Simulation summary

Ca2PoI2 in P-3m1, #164 was studied in r²SCAN+rVV10, where its electron effective mass for density of states calculations equals 1.4 m0, its conduction band effective density of states Nc at 300 K equals 4e+19 cm^-3, its CB1–CB2 separation equals 1.14 eV, its mh* equals 0.95 m0, its hole DOS mass mdh equals 2.3 m0 and its effective density of states in the valence band at 300 K equals 8.5e+19 cm^-3.

Within r²SCAN, NiCu4Zn3 in Immm is found to have a number of 3d electrons per nickel atom in filled states of 9.1, an occupied Ni 3d band centre relative to EF of -1.70 eV, a number of 3d electrons per copper atom in filled states of 9.8, an occupied Cu 3d band centre relative to EF of -3.25 eV, a number of 3d electrons per zinc atom in filled states of 10 and an occupied Zn 3d band centre relative to EF of -7.67 eV.

Within r²SCAN, Mg4CdS5 in P3m1 is found to have an average partial charge on magnesium by Bader partitioning of 1.68 e, an average partial charge on cadmium by Bader partitioning of 0.94 e and an average partial charge on sulfur by Bader partitioning of -1.53 e.

ordered Hf0.5Ti1.5N in Amm2, #38 was studied in r²SCAN, where its lightness in the CIE L*a*b* color space equals 75, its a* (CIELAB colour) equals -1, its CIE b* equals 1 and its C* (CIELAB color) equals 1.

CaYNb2O7 in Imma, #74 was studied in r²SCAN, where its NN Nb–O separation equals 1.98 angstrom, its NN Y–O separation equals 2.23 angstrom and its NN Ca–O separation equals 2.26 angstrom.

Within r²SCAN, SrYMgIn in P4mm, #99 is found to have an electric field gradient (EFG) Vzz at strontium nuclei of -2.79 ×10²¹ V/m², a ηQ(Sr) of 0.00, a size of the Sr NMR quadrupolar coupling CQ of 20.6 MHz, a position of the highest-frequency peak in the strontium NQR spectrum of 3.43 MHz, an electric field gradient (EFG) Vzz at yttrium nuclei of 4.93 ×10²¹ V/m² and a ηQ(Y) of 0.00.

Zn2Y (BaZnFe6O11) was studied in r²SCAN+U shifted to the HSE06 gap, where its refractive index for 589 nm light polarised normal to the c axis equals 2.31 and its RI at 589 nm (along c) equals 2.27.

Within r²SCAN, Sr2RhPdGa4 in Amm2 is found to have a bulk modulus of 59 GPa.

Within r²SCAN, ordered Na0.5Li0.5NbSe2 in P-3m1, #164 is found to have a ΔE(VB1–VB2) of 0.52 eV.

Y2Pt5Zn5 in Pmmm, #47 was studied in r²SCAN, where its lightness in the CIE L*a*b* color space equals 81, its a* (CIELAB colour) equals -1, its CIE b* equals 14 and its C* (CIELAB color) equals 14.

C13H17BrCl2N2OPtS in P-1, #2 was studied in r²SCAN+rVV10, where its number of 2p electrons per carbon atom in filled states equals 2.9, its occupied C 2p band centre relative to the VBM equals -4.94 eV, its number of 2p electrons per oxygen atom in filled states equals 4.8, its occupied O 2p band centre relative to the VBM equals -3.23 eV, its number of 3p electrons per sulfur atom in filled states equals 2.4 and its occupied S 3p band centre relative to the VBM equals -6.39 eV.

Within r²SCAN, Ca2RuCu3Ga4 in P-4m2, #115 is found to have a modulus of rigidity (G) of 38.5 GPa, a Young's modulus of 101 GPa, a Poisson ratio of 0.31, a density ρ of 6.22 g cm⁻³, a bulk modulus (K) of 88.5 GPa and a universal elastic anisotropy index of 0.52.